First-principles data

Calculations on the reaction C4H12NSi* + H2O → C4H13NOSi + H* at a full inhibitor layer of bis(dimethylamino)dimethylsilane (bound by SiMe2(NMe2)2 + H* → SiC4H12N* + C2H7N; 2.3 per nm²) on hydroxylated ZrO2(-111) in the monoclinic phase, with 4.5 bridging OH/nm² (A = 1.33 nm² per cell) with r2SCAN+rVV10 yield a length of the new H-O bond in the product of 0.96 Å.
Calculations on the reaction MoO2Br* + H2 → MoHOBr(OH)* on amorphous SiO2 with 4.1 OH/nm², functionalized by O-H* + MoO2Br2 → O-MoO2Br* + HBr (A = 1.45 nm² per cell) with r2SCAN+rVV10 (remark: one patch of a glass that a learned potential made; the slab has a lower form) yield a length of the new H-O bond in the product of 0.98 Å and a length of the new Mo-H bond in the product of 1.70 Å.
With r2SCAN+rVV10, we obtain for the reaction O-H* + RuO4 → O-RuO3(OH)* on amorphous HfO2 with 6.7 OH per nm² (1.19 nm² cell) (remark: one patch of a glass that a learned potential made) a length of the new H-O bond in the product of 0.97 Å and a length of the new Ru-O bond in the product of 1.86 Å.
With r2SCAN+rVV10, we obtain for the reaction H2S → SH* + H* (dissociative adsorption) on bare (0001) surface of α-Al2O3 (A = 1.37 nm² per surface cell) a length of the new H-O bond in the product of 0.97 Å and a length of the new S-Al bond in the product of 2.23 Å.
With r2SCAN+rVV10, we obtain for the reaction hexyne → C6H9* + H* (by C-H scission; hexyne = 3-hexyne) on amorphous WO3 with 4.1 OH per nm² (a model of tungsten's native oxide) (1.46 nm² cell) (remark: one patch of a glass that a learned potential made) a length of the new H-O bond in the product of 0.97 Å and a length of the new C-O bond in the product of 1.45 Å.